r²SCAN+U+rVV10 predicts that BiNiO6Y2 (P1, triclinic) has an E_compound − E_competing phases of 54 meV/atom.
r2SCAN gives As2BaHg2O8 (P-1, triclinic) an E_compound − E_competing phases of 30 meV/atom.
r2SCAN gives NdOSbV (P4/nmm, tetragonal) an E_compound − E_competing phases of 67 meV/atom.
r2SCAN predicts that Al2Cu2MnNi (P4/mmm, tetragonal) has an E_compound − E_competing phases of 41 meV/atom and a DOS(E_F) of 0.32 per eV per atom.